Q: What does a mean-field microkinetic model on optB88-vdW//rev-vdW-DF2 (worse than guessing on published processes) give for thermal atomic layer deposition of Mo on Mo(321) using Mo((CH3)3CN)2(N(CH3)2)2 followed by Al(CH3)3 (doses: 10 Pa for 2 s then 100 Pa for 10 s, with 5 s purges) (remark: this model missed its lab check; every site acts as a step edge in the model; the model has no sink for the precursor's carbon, so any that stays limits growth; saturation is unsure, as dense layers rebuild the surface; no growth of Mo, with solid C favoured; that may be false, as this functional puts deposition too far uphill)?
A: The net Mo growth per cycle (100 °C) is 0.00 atoms/nm² and the net Mo growth per cycle (300 °C) is 0.00 atoms/nm².